Computed values

Crystal  Symmetry  System  Theory  Remark  Result  experiment
Al1 H4 Li1  Cmm2, no. 35  under +0.75% of biaxial strain in the (110) plane  r²SCAN  -  computed largest energy gap near the Fermi level 4.394 eV; computed occupied-unoccupied gap 4.394 eV  -
IrPt3  P4/mmm  (110) surface, 4.0 Å film  optB88-vdW  -  E_vac − EF 6.0 eV  -
Fe1 Ge1 Te4 Tl2  I-42m, no. 121  (100) face, 12.3 Å film  SevenNet-l3i5 (machine-learned potential)  -  γ_surf 0.1 J/m²  -
Br3 Cs1 F3 In2 Rb1  R3m, no. 160  -  PBEsol0  -  computed band-gap energy 3.9 eV  -
AuCuSn2  P-3m1  (11-20) surface, 6.5 Å film  PBE  -  mean density of states in a window of roughly ±0.2 eV centred on EF 0.584 states/eV per atom  -
L12 TiCo3  -  (111) face, 10.2 Å film  PBE  -  E_vac − EF 4.4 eV  -
Bi4 Ge1 Se4 Sn1 Te4  -  atomically thin sheet  PBE+D3(BJ)  doubtful  CBM depth below vacuum 4.7 eV  -
K  Im-3m, no. 229  (001) face, 7.8 Å film  LDA  doubtful: it includes the strain energy of another functional's geometry  γ_surf 0.1 J/m²  K (Im-3m): mean surface energy = 0.12 J/m²